According to PBEsol, Ca₂SnO₄ (space group Pbam, #55) has an E_f of -2.58 eV per atom.
According to LDA, a neutral O monovacancy (VO) (next to 1 Fe) in ScBiFe₂O₆ (space group Amm2, #38) (supercell size: 30 atoms, reference: pure elements) (remark: not the ground state; doubtful: it includes the strain energy of another functional's geometry) has a formation energy E_f of 4.05 eV.
At the MACE-MPA-0 (machine-learned potential) level, Hf₂Co₃Si₄ (001) (space group P2₁/c, #14) (7.2 Å thick) shows a γ_surf of 2.26 J/m^2.
At the PBEsol+DMFT level, Zr substituting for Co (ZrCo) in Co₂FeSi (space group Fm3̄m, #225) (1/16 substitution) shows a largest screened d-shell local moment in the paramagnetic phase of 2.489 Bohr magnetons and a largest unscreened (instantaneous) d-shell local moment of 2.702 Bohr magnetons.